Simulation summary

| compound | space group | theory | result |
|---|---|---|---|
| Fe5La2C4 | Fmmm | r2SCAN | Bader volume averaged over La sites 18.4 Å3; Bader volume averaged over Fe sites 10.1 Å3; Bader volume averaged over C sites 10.5 Å3 |
| Rh7Yb4As6 | Im-3m | r2SCAN | Bader volume averaged over Yb sites 13.9 Å3; Bader volume averaged over Rh sites 17.4 Å3; Bader volume averaged over As sites 18.5 Å3 |
| body-centered cubic Sr | - | r2SCAN | Bader volume averaged over Sr sites 55.6 Å3 |
| Ga7Te10 | R32 | r2SCAN+rVV10 | Bader volume averaged over Ga sites 17.7 Å3; Bader volume averaged over Te sites 41.0 Å3 |
| Lu2CaS4 | Pnma | r2SCAN | Bader volume averaged over Ca sites 13.4 Å3; Bader volume averaged over Lu sites 13.8 Å3; Bader volume averaged over S sites 29.2 Å3 |
| Zn5Au4Ta | P4/mmm | r2SCAN | Bader volume averaged over Ta sites 17.4 Å3; Bader volume averaged over Au sites 19.5 Å3; Bader volume averaged over Zn sites 12.2 Å3 |
| SrCu2B2O6 | I-42m | r2SCAN | Bader volume averaged over Sr sites 16.8 Å3; Bader volume averaged over Cu sites 12.5 Å3; Bader volume averaged over B sites 1.6 Å3; Bader volume averaged over O sites 15.0 Å3 |
| Al9HfLi2 | P4/mmm | r2SCAN | Bader volume averaged over Li sites 3.3 Å3; Bader volume averaged over Hf sites 17.0 Å3; Bader volume averaged over Al sites 19.0 Å3 |
| TlInW2O8 | C2/c | r2SCAN | Bader volume averaged over Tl sites 24.1 Å3; Bader volume averaged over In sites 11.8 Å3; Bader volume averaged over W sites 9.0 Å3; Bader volume averaged over O sites 12.7 Å3 |
| AlTe | Fmm2 | r2SCAN+rVV10 | Bader volume averaged over Al sites 11.7 Å3; Bader volume averaged over Te sites 48.5 Å3 |
| AlYBa2Se5 | P-1 | r2SCAN+rVV10 | Bader volume averaged over Ba sites 27.1 Å3; Bader volume averaged over Y sites 15.5 Å3; Bader volume averaged over Al sites 5.8 Å3; Bader volume averaged over Se sites 37.4 Å3 |
| Rb3Ac(BO3)2 | P-3m1 | r2SCAN | Bader volume averaged over Rb sites 26.1 Å3; Bader volume averaged over Ac sites 22.0 Å3; Bader volume averaged over B sites 1.8 Å3; Bader volume averaged over O sites 18.1 Å3 |
| GaMnV3 | C2/m | r2SCAN | Bader volume averaged over V sites 12.4 Å3; Bader volume averaged over Mn sites 14.5 Å3; Bader volume averaged over Ga sites 16.8 Å3 |
| CoS | P63/m | r2SCAN | Bader volume averaged over Co sites 12.1 Å3; Bader volume averaged over S sites 23.6 Å3 |
| Sc8Ge3Se4S | R-3m | r2SCAN | Bader volume averaged over Sc sites 11.4 Å3; Bader volume averaged over Ge sites 30.0 Å3; Bader volume averaged over Se sites 29.8 Å3; Bader volume averaged over S sites 26.6 Å3 |
| Al3MgCa4 | Pbcm | r2SCAN | Bader volume averaged over Ca sites 16.9 Å3; Bader volume averaged over Mg sites 18.3 Å3; Bader volume averaged over Al sites 44.3 Å3 |